Computed values

monoclinic Al7GaP2As6 [Pm], (100) in-plane biaxial strain of -1%; PBEsol; average electron effective mass: 0.32 m₀